LaFeSi2 (lanthanum iron silicide) in Cmcm, no. 63
functional: HSE06 hybrid DFT
remark: doubtful: it includes the strain energy of another functional's geometry
formation enthalpy: -0.4 eV/atom

GeS2 in I-42d, no. 122, Re on the Ge site, sublattice concentration 1/10
functional: HSE06 hybrid DFT
computed occupied-unoccupied gap: 1.597 eV
net spin magnetic moment per cell: 1 μ_B
max. atomic spin moment ms: 0.692 μ_B